Computed values

As2 O8 Sr1 Zr1 (C2/m) / r2SCANh / formation energy -2.4 eV/atom
Au2 Ga2 La1 (P4/nmm) / r²SCAN / formation energy -0.8 eV/atom
N1 Sc3 Sn1 (Pm$\bar{3}$m) / r²SCAN / formation energy -1.3 eV/atom
Hg24Zn7PdSe32 (C2) / r²SCAN / formation energy -0.4 eV/atom
Hf2 In2 Rh3 (Pn$\bar{3}$m) / r²SCAN / formation energy -0.7 eV/atom
Ir3 O8 Sr2 (R$\bar{3}$m) / HSE / formation energy -1.5 eV/atom
Au1 Sb2 Sm1 (P4/nmm) / r2SCAN+rVV10 / formation energy -0.8 eV/atom
C1 Hg8 Mg8 Se32 Zn16 (Cm), treated as non-magnetic / r2SCAN+rVV10 / formation energy -0.7 eV/atom
gadolinium indate (P6$_{3}$cm) / r²SCAN / formation energy -2.8 eV/atom
Ca5Pd2 (C2/c) / r²SCAN / formation energy -0.5 eV/atom
SnSi23 (Pm-3n) / r²SCAN / formation energy 0.1 eV/atom
Cu10 Sn3 (P6$_{3}$/m) / r²SCAN / formation energy 0.0 eV/atom